{"formula": "CH3CeO7S", "sg": "P4_1", "xc": "r2SCAN+U shifted to the HSE06 gap", "E_onset (direct absorption, α = 1/μm) [eV]": 5.39, "calculated absorption edge offset above Eg [eV]": 0.73, "E_onset (direct absorption, α = 10/μm) [eV]": 7.23, "optical absorption coefficient for vertical transitions at a wavelength of 589 nm [per μm]": 0.00, "ideal PCE at 0.5 μm absorber thickness (direct transitions only) [%]": 0.0}
{"formula": "SrNiZn2Ga", "sg": "P4/mmm", "xc": "r2SCAN", "Sr-4d N(EF) per eV per Sr atom": 1.15, "Ni-3d N(EF) per eV per Ni atom": 0.61, "Zn-3d N(EF) per eV per Zn atom": 0.010, "Ga-4s N(EF) per eV per Ga atom": 0.033, "Ga-4p N(EF) per eV per Ga atom": 0.64}